DFT results

Within r²SCAN, La₅Ru₂Au (I4/mcm) is found to have a volume-normalised absorption cross-section of a small spherical particle in water over 400–700 nm of 15 μm²/μm³ and a volume-normalised absorption cross-section of a small spherical particle in water over 700–1350 nm of 4.3 μm²/μm³.

Within r²SCAN, CuCoMn₄S₈ (F-43m) is found to have a volume-normalised absorption cross-section of a small spherical particle in water over 400–700 nm of 17 μm²/μm³ and a volume-normalised absorption cross-section of a small spherical particle in water over 700–1350 nm of 12 μm²/μm³.

Within r²SCAN, Mg₃Ga (P6₃/mmc) is found to have a volume-normalised absorption cross-section of a small spherical particle in water over 400–700 nm of 6.4 μm²/μm³ and a volume-normalised absorption cross-section of a small spherical particle in water over 700–1350 nm of 2.3 μm²/μm³.

NiGaSi (F-43m) was studied in r²SCAN, where its volume-normalised absorption cross-section of a small spherical particle in water over 400–700 nm equals 13 μm²/μm³ and its volume-normalised absorption cross-section of a small spherical particle in water over 700–1350 nm equals 8.0 μm²/μm³.